| Formula | Space group | Case | Theory | Remark | Result |
|---|---|---|---|---|---|
| wurtzite AlN | - | substitutional oxygen impurity at the nitrogen site neighboring a substitutional gallium impurity at the aluminum site, charge -1, atom: Al with 1 O at 1.76 Å and 3 N at 1.87 to 1.89 Å, 1.8 Å from the defect | r2SCAN | - | Al Bader charge q (ground state) 2.42 e; change in Al Bader charge relative to the perfect crystal 0.01 e |
| Mo | #229 | [0-11] step (for a miscut toward (100)) on the (211) surface, 10-fold coordinated Mo atom (neighbors within 3.25 Å) on the stepped (12 5 5) surface with 15.3 Å wide terraces and unreconstructed single-layer steps | PBEsol | - | outward displacement from the bulk position normal to the vicinal surface -0.11 angstrom; mean signed deviation of bond lengths from their bulk values -1.4 %; centre of gravity of the occupied d states referenced to the Fermi energy -2.15 eV |
| a-In–Ga–Zn–O with cation ratio In:Ga:Zn = 5:1:6 | - | H atom (of a hydroxyl; nearest O at 0.999 and 1.54 Å; its O has Zn at 2.05 Å (which has 4 O), Zn at 2.06 Å (5 O), In at 2.18 Å (6 O)) at interstitial H (charge -1; as a hydroxyl; nearest metals Zn at 2.4 Å, Zn at 2.5 Å, Zn at 2.5 Å, Ga at 2.7 Å and In at 2.8 Å) | r2SCAN | such values missed their lab check, which had only other elements; a learned potential made the glass; it may ionize in a larger cell; metals trap two of the electrons, and in HSE06 such forms are almost never as stable as charge +1; includes a lasting rearrangement of the glass | C_Q(²H) 0.191 MHz; electric field gradient asymmetry parameter 0.06 |
| amorphous Ga-Zn oxide (Ga:Zn = 1:5) | - | Zn atom (bonded to 4 O; 3.88 Å from the defect) at an O vacancy (charge +2; the missing O was bonded to 1 Ga and 3 Zn; nearest metals Zn at 2.3 Å, Zn at 2.4 Å, Ga at 2.7 Å, Zn at 2.7 Å and Zn at 3.2 Å) | LAK on r2SCAN geometries | such values missed their lab check; a learned potential made the glass | ⁶⁷Zn quadrupole coupling constant (C_Q) -21.8 MHz |
| amorphous InGaZnO₄ quenched at 3 K/ps | - | O atom (bonded to 1 In and 3 Zn at 2.03 to 2.33 Å), non-defective cell, melt-quench realization 5 | r2SCAN with semicore states | such values missed their lab check; a learned potential made the glass | ¹⁷O quadrupolar coupling constant C_Q -2.26 MHz |
| adsorbed Ru(cyclo-CCHCHCHCHCH) on the (10-11) facet of ruthenium | - | - | r2SCAN+rVV10//rev-vdW-DF2 | the same calculation in rev-vdW-DF2 missed its lab check | formation energy referenced to solid Ru and gas-phase CH₄ and H₂ 5.88 eV |
| a-In–Ga–Zn–O with cation ratio In:Ga:Zn = 1:1:2 | - | Ga atom (with a share of the trapped electrons; neighbours O at 1.86, 1.93 and 1.99 Å; nearest metal Zn at 2.39 Å; 4.5 Å from the defect) at an O vacancy holding one H (charge -1; as H on metal; the missing O was bonded to 1 Ga and 2 Zn; nearest metals Zn at 1.6 Å, Zn at 1.9 Å, Ga at 2.0 Å, Zn at 2.9 Å and Ga at 3.3 Å) | r2SCAN ΔSCF | not checked against measurements; a learned potential made the glass; it may ionize in a larger cell; metals trap two of the electrons, and in HSE06 such forms are almost never as stable as charge +1; without the cell's charged background, about 0.2 eV higher per unit of positive charge | Ga 2p core-level binding energy shift relative to the Ga average in the defect-free film -0.73 eV |
| Zn(C₂H₅)(hfac)(ads) on Cu(111) | - | hfac: hexafluoroacetylacetonate | rev-vdW-DF2 | - | shortest Zn–Cu bond length between adsorbate and surface 2.53 angstrom; d(Zn–C) in the adsorbate 2.02 angstrom; longest carbon-carbon bond length in the adsorbate 1.55 angstrom; longest Zn–O bond in the adsorbed species 2.07 angstrom; d(O–C) in the adsorbate 1.26 angstrom; longest C–F bond in the adsorbed species 1.36 angstrom |